First-principles data

| Crystal | Symmetry | System | Functional | Long-wave refractive index by independent particles | Long-wave birefringence by independent particles | experimental value |
|---|---|---|---|---|---|---|
| Ag4(AsO4)Cl | P21 | gap: HSE06, wavelength: 589, thickness: 500 | r2SCAN+rVV10 with independent particles and HSE06's gap, at long wavelengths | 2.15 | 0.039 | - |
| tetragonal tribarium silicate (Ba3SiO5) | I4/mcm, #140 | gap: G0W0, wavelength: 589, thickness: 500 | r2SCAN with independent particles and G0W0's gap, at long wavelengths | 1.81 | 0.008 | - |
| rhombohedral Rb2La3AsS4 | R-3m, #166 | gap: HSE06, wavelength: 589, thickness: 500 | r2SCAN+rVV10 with independent particles and HSE06's gap, at long wavelengths | 2.42 | 0.147 | - |
| orthorhombic lead selenide (PbSe) | Cmcm, #63 | gap: HSE06, wavelength: 589, thickness: 500 | r2SCAN+rVV10 with independent particles and HSE06's gap, at long wavelengths | 3.85 | 0.654 | PbSe (Fm-3m): refractive index = 4.6 (at 3000 nm) |
| CuSi2P3 | Cc | gap: HSE06, wavelength: 589, thickness: 500 | r2SCAN with independent particles and HSE06's gap, at long wavelengths | 3.41 | 0.108 | - |
| orthorhombic YTh2SiN5 | Pna2_1, #33 | gap: G0W0, wavelength: 589, thickness: 500 | r2SCAN with independent particles and G0W0's gap, at long wavelengths | 2.64 | 0.024 | - |
| CsRbH2 | R-3m | gap: HSE06, wavelength: 589, thickness: 500 | r2SCAN+rVV10 with independent particles and HSE06's gap, at long wavelengths | 1.67 | 0.002 | - |
| SbBr4Cl | P-1 | gap: HSE06, wavelength: 589, thickness: 500 | r2SCAN+D4 with independent particles and HSE06's gap, at long wavelengths | 2.17 | 0.252 | - |